Simulation summary

At the PBEsol on HSE06 geometries level, a defect pair of a vacant Si site and N replacing C (Va_Si–N_C) in 4H-SiC in #186 (4H polytype, charge 0, spin 3/2, on the hexagonal site of C and the quasi-cubic site of Si, about Cs symmetry, nucleus: Si with 4 C at 1.84 to 1.89 Å, 1.84 Å from the atom with the most spin, mean of 2 alike) (remark: a state with opposed spins is lower; not HSE06's ground state; the isotropic part lacks core polarization) shows an isotropic part of the ²⁹Si hyperfine tensor of 9.04 MHz and an axial component b of the ²⁹Si hyperfine tensor (A∥ = a + 2b) of 0.08 MHz. At the DD-PBE0 on HSE06 geometries level, Mn in an interstitial position (Mn_i) in Si (charge +1, spin 2, about C3v symmetry, nucleus: Si with 4 Si at 2.35 to 2.43 Å and 1 Mn at 2.78 Å, 2.78 Å from the atom with the most spin, mean of 3 alike) (remark: the isotropic part lacks core polarization) shows an isotropic part of the ²⁹Si hyperfine tensor of -2.58 MHz and an axial component b of the ²⁹Si hyperfine tensor (A∥ = a + 2b) of -0.39 MHz. At the DD-PBE0 on HSE06 geometries level, a defect pair of H in an interstitial position and a vacant N site (H_i–Va_N) in sinoite (Si2N2O) (charge +1, spin 1/2, about C1 symmetry, nucleus: Si with 1 H at 1.55 Å, 1 O at 1.59 Å and 2 N at 1.69 to 1.71 Å, 3.52 Å from the atom with the most spin, mean of 2 alike) (remark: this charge is never the stable one; the isotropic part lacks core polarization) shows an isotropic part of the ²⁹Si hyperfine tensor of -190 MHz and an axial component b of the ²⁹Si hyperfine tensor (A∥ = a + 2b) of -18.6 MHz. According to PBEsol on HSE06 geometries, As on Si's site in α-quartz SiO2 in P3221 (charge 0, spin 1/2, about C2 symmetry, nucleus: Si with 4 O at 1.61 to 1.62 Å, 4.73 Å from the atom with the most spin, mean of 2 alike) (remark: this charge is never the stable one; the isotropic part lacks core polarization) has an isotropic part of the ²⁹Si hyperfine tensor of 0.41 MHz and an axial component b of the ²⁹Si hyperfine tensor (A∥ = a + 2b) of -0.13 MHz.